DFT results

Calculations on stannite Cu2FeSnTe4 with Boltzmann equation in r²SCAN yield a mean width of the phonons, as a share of their frequency, in r2SCAN at 300 K of 1.4 %.
Calculations on Ag2BeSnTe4 in I-42m, No. 121 with Boltzmann equation in r²SCAN+rVV10 (remark: without scattering by electrons) yield a ratio of the lattice thermal conductivity in r2SCAN with dispersion forces at 300 K in the best direction to that in the worst of 1.47, a lattice thermal conductivity in r2SCAN with dispersion forces at 300 K in the worst direction of 1.49 W/(m K) and a mean lattice thermal conductivity at 300 K by the Boltzmann equation in r2SCAN of 1.96 W/(m K).